crystal; symmetry; functional; result; observed
claudetite II (As2O3); P21/c, monoclinic; r2SCAN with independent particles and G0W0's gap, at long wavelengths; "long-wave birefringence by independent particles 0.054; long-wave refractive index by independent particles 1.83"; size of the birefringence = 0.14 (claudetite, greatest minus least index), refractive index = 1.92 (claudetite)
Rb3OBr; Pm-3m, cubic; hybrid DFT (HSE06); theoretical band gap 1.61 eV; -
ThAsTe; P4/nmm, tetragonal; DFT (r2SCAN); energy of formation -1.36 eV/atom; -
GdCo2RhB2; Cmmm, orthorhombic; DFT (r2SCAN); lead of parallel spins over the best other order -25 meV per magnetic atom; -
Lu3ScBi4; Pm-3m, cubic; DFT (PBEsol); "logarithmic mean energy of the phonons that couple 11.4 meV; product of λ and the phonons' mean square energy 25 meV²"; -
CsPbClF2; P4mm; r2SCAN+rVV10; net moment 0.00 μB/atom; -
CsCa(N3)Cl2; Pnma, orthorhombic; DFT (r2SCAN); "density 2.62 g/cm³; energy above competing phases 72 meV/atom; cohesive energy 4.16 eV/atom"; -
CsOH; P3m1, trigonal; DFT (r2SCAN); energy of formation -1.34 eV/atom; CsOH (Cmcm): formation enthalpy = -406.7 kJ/mol (298 K)